## AlxGa1−xSb (x = 0.25)/InxGa1−xSb (x = 0.1875) heterojunction grown on GaSb(110)
HSE06 + spin-orbit coupling results
ΔEc (second layer relative to the first layer): -0.246 eV
ΔEv (first layer relative to the second layer): -0.188 eV
calculated Eg(first layer): 0.886 eV
calculated Eg(second layer): 0.452 eV